DFT results

r²SCAN+rVV10 gives a free-standing (101) film of 8 cation layers cut from polar orthorhombic (Pca21) HfO2 (polar axis c, with 3 HCl taken up on each face per 36 Å² cell, faces named by its polarization as cut) (remark: not checked against measurements; the film left that phase as it relaxed, and what it became depends on the search) an effective coordination number (ECoN) of cation layer 7 from the positive polar face of 6.3 and an effective coordination number (ECoN) of cation layer 8 from the positive polar face of 6.3.
r²SCAN+rVV10 gives a free-standing Hf₀.₅Zr₀.₅O₂ slab (parent phase: antipolar orthorhombic Pbca, orientation: (100), cation layers: 7) (hkl relative to a 10.0 Å × 5.2 Å × 5.1 Å cell, alternating Hf and Zr cation planes, unpassivated) (remark: not checked against measurements) an effective coordination number CN_eff for cation plane 7, starting from the termination with the higher vacuum level of 5.4.